Computed values

compound	symmetry	functional	remark	net magnetic moment μ [μB per atom]
CrTiO4	I4_1md	DFT-PBE	-	0.33
KLi2WO3F3	R3	r²SCAN+rVV10	-	0.00
Ti3Cu2As4	P-3m1	DFT (r2SCAN)	-	0.00
TiMn2Pt3Sn3	Imm2	r²SCAN+rVV10	-	0.77
Mn3Al2Si4	C2	DFT (r2SCAN)	the magnetic order is undecided	0.11
ZrNi9Si4	I4/mcm	DFT (r2SCAN)	-	0.00
ZnB2O4	I-4	DFT-PBE	-	0.00
Ir2B3	C2/m	DFT (r2SCAN)	-	0.00
Rb2PbCr2O8	R-3m	DFT (r2SCAN)	-	0.00
Ba3O(CO4)	C2/c	DFT (r2SCAN)	-	0.00
CsFeO2	Pnma	DFT (r2SCAN)	-	0.00
BaH2	P4_2/mnm	DFT (r2SCAN)	-	0.00
NaHoF4	P3	hybrid DFT (HSE06)	4f moments left out	0.00
CsMgAlCl6	P312	r²SCAN+rVV10	-	0.00
LiB6	Fm-3m	DFT-PBE	-	0.00
K2VAsO5	Pm	DFT (r2SCAN)	-	0.00
CeRhGe2	Cmcm	DFT-PBE	-	0.00
Zn2Ru2O7	P-31m	DFT (r2SCAN)	-	0.00
Cu3NiO4	P-1	DFT (r2SCAN)	-	0.12
HgInAlTe4	I-4	HSE06+D3	-	0.00
NaInTe2	I4/mcm	r²SCANh	-	0.00
CsHgCl	P63/mmc	DFT (r2SCAN)	-	0.00
MoFeP	P-62m	DFT-PBE	-	0.13
Ti2VO6	I4_1/amd	r²SCAN+U	the magnetic order is undecided	0.11